- HfSSe (P3m1): rSCAN (remark: doubtful: it includes the strain energy of another functional's geometry) formation energy -1.7 eV/atom